DFT results

With rev-vdW-DF2, we obtain for CH3N(CH3)CHCH2 adsorbed on the Al-terminated NiAl(100) surface a shortest bond from adsorbate C to surface Al of 2.03 Å, a shortest bond from adsorbate N to surface Al of 2.09 Å, a C-C bond length within the adsorbate of 1.54 Å and a longest C-N bond length within the adsorbate of 1.55 Å.

With rev-vdW-DF2, we obtain for CH3NHCCH on Al/Cu-terminated θ-CuAl2(101) a shortest bond from adsorbate C to surface Al of 1.97 Å, a shortest bond from adsorbate C to surface Cu of 2.13 Å, a C-H bond length within the adsorbate of 1.10 Å, a C-C bond length within the adsorbate of 1.41 Å, a longest C-N bond length within the adsorbate of 1.45 Å and a N-H bond length within the adsorbate of 1.02 Å.